Computed values

crystal; functional; remark; result
amorphous Ga0.7Zr0.3O1.65 on GaN; r²SCAN with hybrid band edges; "a learned potential made the glass; this method failed a lab check: barrier for electrons"; conduction band discontinuity (barrier for electrons) 0.908 eV
F-43m InP(110)/F-43m CdTe(110) interface; r²SCAN+rVV10; -; "separation work 0.50 J m-2; closest atomic contact across the interface 2.49 Å; interfacial dipole energy 0.16 eV"
Ir(111) bonded to ZrO2(110) (polar orthorhombic hafnia type); r²SCAN+rVV10 with HSE06 band edges; -; n-type barrier height 2.63 eV
BiPt on amorphous Al2O3; r²SCAN with HSE06 band edges; "a learned potential made the glass; doubtful"; p-type barrier height 4.218 eV
Fe(110)/monolayer WSSe (S side down) junction; r²SCAN+rVV10 with HSE06 band edges; this method failed a lab check: a barrier's change between two contacts, against spectra; "n-type barrier height 0.641 eV; p-type barrier height 1.289 eV"
AlGaN2(10-10)–ScGe interface; r²SCAN with HSE06 band edges; this method failed its lab check; "n-type barrier height 1.67 eV; p-type barrier height 2.52 eV"
a-Si0.9Hf0.1O2/Si gate stack; dielectric-dependent PBE0; "a learned potential made the glass; this method failed its lab check"; calculated energy gap of the insulator 9.132 eV
FeSn on 4H-SiC(0001); r²SCAN with HSE06 band edges; this method failed its lab check; "n-type barrier height 1.28 eV; p-type barrier height 1.85 eV"